RPBE predicts that Al3Sc (Pm-3m) (L12 structure, in tension along [111], other stresses relaxed) (remark: the same calculation in r2SCAN missed its lab check) has an ideal tensile strength (first maximum of the true stress) of 13.6 GPa.
DFT (r2SCAN) predicts that an ordered substitutional alloy with Sn occupying 1/8 of the Ge sites in germanium (Ge) (Fd-3m) (P-43m Ge7Sn cell, zero net charge, [111] tensile loading, transverse and shear stresses relaxed) (remark: not checked against measurements; earlier instabilities weren't tested) has an ideal tensile strength (first maximum of the true stress) of 12.9 GPa, an engineering strain corresponding to the ideal tensile strength of 17.5 % and a Δσ_ideal/σ_ideal(pure host) of -11.1 %.
DFT (r2SCAN) gives elemental ruthenium (Ru) (P63/mmc) (constant hydrostatic P = −2 GPa, tension ∥ [0001], other σ_ij relaxed, σ and ε referenced to the state under P alone) (remark: not checked against measurements; in r2SCAN an instability sets in before the peak) an ideal tensile strength (first maximum of the true stress) of 51.7 GPa and an engineering strain corresponding to the ideal tensile strength of 17.5 %.
HSE06 on r2SCAN geometries predicts that gallium monoarsenide (GaAs) (F-43m) (uniaxial tension along [111] superimposed on a constant hydrostatic pressure of 4 GPa, other stress components relaxed, stress and strain relative to the hydrostatic state) (remark: not checked against measurements) has a theoretical tensile strength (estimated at the strain of the r2SCAN stress peak) of 17.8 GPa.
HSE06 on r2SCAN geometries gives an ordered substitutional alloy with As occupying 1/8 of the Si sites in elemental silicon (Si) (Fd-3m) (P-43m Si7As cell, zero net charge, [111] tensile loading, transverse and shear stresses relaxed) (remark: not checked against measurements; earlier instabilities weren't tested) a theoretical tensile strength (estimated at the strain of the r2SCAN stress peak) of 15.8 GPa.
DFT (PBEsol) predicts that the Σ5 (210)[001] symmetric tilt grain boundary in fcc Al (uniaxial tensile strain along the GB normal, no Poisson contraction, 0 K, 32-site bicrystal, narrowest width 4.0 Å, GB separation 15 Å, cutoff energy 450 eV) (remark: not checked against measurements; usually a few % past an instability) has a maximum normal stress in a first-principles tensile test of 11.0 GPa.
DFT (PBEsol) gives gallium monophosphide (GaP) (F-43m) (stretched along [100], otherwise unconstrained) (remark: the same calculation in r2SCAN missed its lab check) an ideal tensile strength (first maximum of the true stress) of 25.1 GPa.
DFT (r2SCAN) gives tantalum(III) nitride (TaN) (P-6m2) (WC prototype, tensile loading in the [0001] direction at fixed hydrostatic pressure P = 8 GPa, other stresses relaxed, stress and strain referenced to equilibrium at P) (remark: not checked against measurements; in r2SCAN an instability sets in before the peak) an ideal tensile strength (first maximum of the true stress) of 131.7 GPa and an engineering strain corresponding to the ideal tensile strength of 32.5 %.
RPBE predicts that a perfect crystal of CsCl-type IrAl (pulled normal to (111) at 0 K with the lateral lattice held and no shear, in its smallest cell, which allows no slip) (remark: not checked against measurements) has a maximum normal stress in a first-principles tensile test of 30.7 GPa.
DFT (PBEsol) gives the (101)[010] symmetric tilt grain boundary in C11b WSi2 (uniaxial tensile strain along the GB normal, no Poisson contraction, 0 K, 24-site bicrystal, narrowest width 3.2 Å, GB separation 12 Å, cutoff energy 450 eV) (remark: not checked against measurements; usually a few % past an instability) a maximum normal stress in a first-principles tensile test of 38.4 GPa.
RPBE gives Ru2Al3 (I4/mmm) (Os2Al3-type structure, in tension along [001], other stresses relaxed) (remark: the same calculation in r2SCAN missed its lab check) an ideal tensile strength (first maximum of the true stress) of 14.3 GPa.
RPBE predicts that elemental rhodium (Rh) (Fm-3m) (constant hydrostatic P = −2 GPa, tension ∥ [100], other σ_ij relaxed, σ and ε referenced to the state under P alone) (remark: not checked against measurements; in r2SCAN an instability sets in before the peak) has an ideal tensile strength (first maximum of the true stress) of 30.6 GPa and an engineering strain corresponding to the ideal tensile strength of 30 %.
DFT (r2SCAN) gives molybdenum (Mo) (Im-3m) (stretched along [210], otherwise unconstrained) (remark: this method missed its lab check) an ideal tensile strength (first maximum of the true stress) of 27.1 GPa and a σ_ideal/E of 0.083.
DFT (PBEsol) predicts that gallium mononitride (GaN) (P63mc) (wurtzite, [0001] tension at a fixed hydrostatic pressure of 8 GPa, other stress components relaxed, stress and strain relative to the hydrostatic state) (remark: not checked against measurements) has an ideal tensile strength (first maximum of the true stress) of 43.8 GPa and an engineering strain corresponding to the ideal tensile strength of 16.3 %.
RPBE gives AlAs (F-43m) (in tension along [100], other stresses relaxed) (remark: the same calculation in r2SCAN missed its lab check) an ideal tensile strength (first maximum of the true stress) of 21.1 GPa.
DFT (PBEsol) gives titanium(III) nitride (TiN) (Fm-3m) (uniaxial tension along [111] superimposed on a constant hydrostatic pressure of 8 GPa, other stress components relaxed, stress and strain relative to the hydrostatic state) (remark: not checked against measurements; in r2SCAN an instability sets in before the peak) an ideal tensile strength (first maximum of the true stress) of 119.3 GPa and an engineering strain corresponding to the ideal tensile strength of 42.5 %.
RPBE predicts that iridium (Ir) (Fm-3m) (stretched along [110], otherwise unconstrained) (remark: the same calculation in r2SCAN missed its lab check; in r2SCAN an instability sets in before the peak) has an ideal tensile strength (first maximum of the true stress) of 26.9 GPa.
DFT (PBEsol) gives the Σ7 (321)[-111] symmetric tilt grain boundary in bcc W (uniaxial tensile strain along the GB normal, no Poisson contraction, 0 K, 60-site bicrystal, narrowest width 5.5 Å, GB separation 13 Å, cutoff energy 450 eV) (remark: not checked against measurements; usually a few % past an instability) a maximum normal stress in a first-principles tensile test of 33.1 GPa.
DFT (r2SCAN) gives NiAl (Pm-3m) (under a constant hydrostatic pressure of 8 GPa, in tension along [111], other stresses relaxed, stress and strain counted from the hydrostatic state) (remark: not checked against measurements; in r2SCAN an instability sets in before the peak) an ideal tensile strength (first maximum of the true stress) of 31.1 GPa and an engineering strain corresponding to the ideal tensile strength of 25 %.
RPBE gives elemental tantalum (Ta) (Im-3m) (constant hydrostatic P = −2 GPa, tension ∥ [100], other σ_ij relaxed, σ and ε referenced to the state under P alone) (remark: not checked against measurements) an ideal tensile strength (first maximum of the true stress) of 11.9 GPa and an engineering strain corresponding to the ideal tensile strength of 16.6 %.
DFT (r2SCAN) predicts that AlN (P63mc) (wurtzite structure, under a constant hydrostatic pressure of 8 GPa, in tension along [0001], other stresses relaxed, stress and strain counted from the hydrostatic state) (remark: not checked against measurements) has an ideal tensile strength (first maximum of the true stress) of 52.8 GPa and an engineering strain corresponding to the ideal tensile strength of 17.5 %.
DFT (PBEsol) predicts that cobalt disilicide (CoSi2) (Fm-3m) (fluorite structure, uniaxial tension along [111], all other stress components relaxed) (remark: the same calculation in r2SCAN missed its lab check; in r2SCAN an instability sets in before the peak) has an ideal tensile strength (first maximum of the true stress) of 34.5 GPa.
DFT (r2SCAN) gives InSb (F-43m) (in tension along [111], other stresses relaxed) (remark: this method missed its lab check) an ideal tensile strength (first maximum of the true stress) of 8.05 GPa and a σ_ideal/E of 0.114.
DFT (PBEsol) gives Tl substituting for Au at the Σ7 (321)[-111] symmetric tilt grain boundary in fcc Au (one Tl atom per 0.32 nm² of boundary, pulled along its normal at 0 K with the lateral lattice held, 44-site bicrystal 5.1 Å across at its narrowest with boundaries 12 Å apart) (remark: not checked against measurements; a rearranged structure's, as it gave way in part first, so it may depend much on the loading steps; usually a few % past an instability) a maximum normal stress in a first-principles tensile test of 8.2 GPa.
RPBE gives RuAl (Pm-3m) (in tension along [211], other stresses relaxed) (remark: the same calculation in r2SCAN missed its lab check; in r2SCAN an instability sets in before the peak) an ideal tensile strength (first maximum of the true stress) of 23.0 GPa.
HSE06 on r2SCAN geometries gives Ga2O3 (C2/m) (β-gallia-type structure, axes b < c < a, β = 104°, in tension along [101], other stresses relaxed) (remark: the same calculation in r2SCAN missed its lab check) a theoretical tensile strength (estimated at the strain of the r2SCAN stress peak) of 11.4 GPa.
RPBE predicts that Pd (Fm-3m) (in tension along [110], other stresses relaxed) (remark: the same calculation in r2SCAN missed its lab check) has an ideal tensile strength (first maximum of the true stress) of 3.50 GPa.
DFT (PBEsol) gives Te replacing Cu at the Σ5 [001](310) symmetrical tilt boundary of fcc Cu (tellurium at an areal density of one atom per 0.20 nm² of interface, tensile loading normal to the interface at 0 K, no transverse strain allowed, 40-site bicrystal with a minimum width of 3.6 Å and interfaces 12 Å apart) (remark: not checked against measurements; usually a few % past an instability) a maximum normal stress in a first-principles tensile test of 12.4 GPa.
RPBE predicts that SiC (P63mc) (4H polytype, in tension along [2-1-13], other stresses relaxed) (remark: the same calculation in r2SCAN missed its lab check) has an ideal tensile strength (first maximum of the true stress) of 44.7 GPa.
RPBE gives NiSi (Pnma) (MnP-type structure, axes b < a < c, in tension along [100], other stresses relaxed) (remark: the same calculation in r2SCAN missed its lab check; not well converged with the k-mesh, so an early peak may not be real) an ideal tensile strength (first maximum of the true stress) of 3.22 GPa.
DFT (r2SCAN) gives indium monophosphide (InP) (F-43m) (uniaxial tension along [100] superimposed on a constant hydrostatic pressure of 4 GPa, other stress components relaxed, stress and strain relative to the hydrostatic state) (remark: not checked against measurements; in r2SCAN an instability sets in before the peak) an ideal tensile strength (first maximum of the true stress) of 23.0 GPa and an engineering strain corresponding to the ideal tensile strength of 32.5 %.
DFT (PBEsol) predicts that moly disilicide (MoSi2) (I4/mmm) (C11b crystal, stretched in the [111] direction, cell otherwise free to relax) (remark: the same calculation in r2SCAN missed its lab check; in r2SCAN an instability sets in before the peak) has an ideal tensile strength (first maximum of the true stress) of 39.3 GPa.